Simulation summary

Calculations on BaMn2Sn2 (space group I4/mmm, No. 139) with r2SCAN meta-GGA yield an absorption cross section per particle volume (C_abs/V) for a small sphere immersed in water, 400 to 700 nm of 13 μm²/μm³ and an absorption cross section per particle volume (C_abs/V) for a small sphere immersed in water, 700 to 1350 nm of 3.1 μm²/μm³.